First-principles data

HgGa2S2 in R-3m by vdW-DF3-opt2 → magnetic moment 0.0 μB per atom
CaCuGe2Zn in I-4m2 by DFT (r2SCAN) → magnetic moment 0.0 μB per atom